Computed values

binary-encounter-Bethe (BEB) theory on Hartree-Fock orbitals with an ωB97M-V threshold gives gaseous Hf(NHtBu)(OMe)3 (name: (tert-butylamido)trimethoxohafnium) (remark: not checked against measurements) an electron-impact TICS at 10 eV of 0.364 Å², an electron-impact TICS at 12 eV of 0.821 Å², an electron-impact TICS at 15 eV of 3.10 Å², an electron-impact TICS at 20 eV of 8.95 Å², an electron-impact TICS at 30 eV of 18.4 Å² and an electron-impact TICS at 50 eV of 26.8 Å².

binary-encounter-Bethe (BEB) theory on Hartree-Fock orbitals with an ωB97M-V threshold gives gaseous SnF4(PH3) (name: tetrafluoro(phosphine)tin) (remark: this method missed its lab check) a maximum of the total ionization cross section σ_ion(E) for electron collisions of 10.1 Å².